monoclinic CaZn3W4O16 (P2) / LDA / hole eff. mass (directional harmonic avg.) 2.522 m₀
orthorhombic Mg3ZnSTe3 (Pmm2) / r²SCAN / hole eff. mass (directional harmonic avg.) 0.507 m₀ / maximum phonon frequency at Γ (simulation cell) 325.4 cm-1 / mixing energy relative to Mg4STe3 and Zn4STe3 in the Pmm2 structure -14.00 meV per atom
rhombohedral YGaSe3 (R3m) / r2SCAN+D3(BJ) / hole eff. mass (directional harmonic avg.) 0.527 m₀
monoclinic Gd3RbTl2S6 (C2/m) / r²SCAN / hole eff. mass (directional harmonic avg.) 0.513 m₀ / VRH shear modulus G 27.60 GPa / aggregate Young's modulus Y (VRH) 69.26 GPa / maximum phonon frequency at Γ (simulation cell) 266.4 cm-1 / maximum site-projected spin moment 7.000 μ_B / mixing energy relative to GdTlS2 and GdRbS2 in the R-3m structure -2.514 meV per atom
RbCdYF6 (P312) / PBEsol (remark: doubtful) / hole eff. mass (directional harmonic avg.) 8.206 m₀
orthorhombic ScNbO4 (Cmc21) / HSE06 (remark: doubtful) / hole eff. mass (directional harmonic avg.) 1.831 m₀
K2CdThTe4 (P2/m) / MS0 / hole eff. mass (directional harmonic avg.) 0.582 m₀
SrPdO3 (C2/m) / PBEsol / hole eff. mass (directional harmonic avg.) 2.171 m₀ / VRH shear modulus G 35.72 GPa / aggregate Young's modulus Y (VRH) 94.35 GPa / ν_H 0.321 / longitudinal sound speed in the polycrystalline material 4.738 km s⁻¹